Calculated properties

According to DFT-r2SCAN, a (10-11) slab of Rh4Co in R-3m, No. 166 (d_slab = 4.6 Å) has a density of states within about 0.2 eV of the Fermi level of 1.289 states/eV per atom, a spin polarisation near the Fermi level of -23.99 % and a largest spin moment on one atom of 2.248 μB.

According to r2SCAN+SOC, the (100) surface of TiTa in Cmmm (4.6 Å film) (remark: doubtful) has a density of states within about 0.2 eV of the Fermi level of 1.639 states/eV per atom.

According to DFT-HSE06, a (001) slab of Ti2NbGe6 (thickness ≈ 14 Å, indexed as {0001} in the underlying hexagonal cell) has a density of states within about 0.2 eV of the Fermi level of 0.503 states/eV per atom.

At the DFT-HSE06 level, TbIr2B2 in Fddd shows a density of states within about 0.2 eV of the Fermi level of 0.341 states/eV per atom, a spin polarisation near the Fermi level of 18.74 % and a largest spin moment on one atom of 6.087 μB.